Simulation summary

bimolecular gas-phase exchange ZrHCl<sub>3</sub> + SiH<sub>4</sub> → ZrH<sub>2</sub>Cl<sub>2</sub> + SiH<sub>3</sub>Cl; ωB97X-D3(BJ); Zr–Cl interatomic distance for the bond that reacts in the first reactant 2.31 Å; MBO(Zr–Cl) for the reacting bond in the first reactant 1.11; Zr partial charge in the first reactant (Hirshfeld scheme) 0.64 e; reacting Si-H bond distance in reactant 2 1.48 Å; MBO(Si–H) for the reacting bond in the second reactant 0.96; Hirshfeld charge of the silicon atom in the second reactant 0.29 e